rev-vdW-DF2 run on Si2Cl6(ads) on C54-TiSi2(111) (Si-term., 13.2 F/nm² preadsorbed), 1.36 nm² surface supercell (remark: the surface itself rearranges; the layer rearranges into a lower form than its reference; the layer has a lower arrangement that the search missed; the search may have missed a lower arrangement of the layer; may include a further rebuilding of the surface; the layer is metastable) finished: d(Cl–Si) in the adsorbate = 2.05 Å, Si–Si bond length in the adsorbate = 2.37 Å